Simulation summary

PET-OMAD-S (machine-learned potential) run on Ba3Mg4La [P4/mmm], (110) surface, 14.6 Å film finished: surface energy γ = 0.37 J m-2